crystal; case; functional; remark; energy referenced to the polar Pca21 structure [meV per formula unit]
antipolar orthorhombic (Pbca) Hf0.5Zr0.5O2 with La on 3.12% of the cation sites, Al on 3.12% of the cation sites and compensating vacancies on 1.56% of the O sites; stress-free, one quasi-random Hf15Zr15LaAlO63 cell; r²SCAN+rVV10; not checked against measurements; -18.1